formula & space group & case & theory & remark & substitution energy [eV] \\
\hline
rhombohedral AlLaO3 & - & As incorporated on the O sublattice (AsO), substituted fraction x = 1/24 & SCAN+rVV10 & doubtful: it includes the strain energy of another functional's geometry & 11.21 \\
scheelite-type CaMoO4 & - & Ir incorporated on the Ca sublattice (IrCa), substituted fraction x = 1/8 & r²SCAN & - & 10.42 \\
Cr3Ir & Pm-3n & Ti substituting for Ir, 1 in 8 & PBEsol & - & 0.34 \\
MgGeAs2 & I-42d & Cu substituting for Ge, 1 in 10 & LDA & doubtful: it includes the strain energy of another functional's geometry & 2.09 \\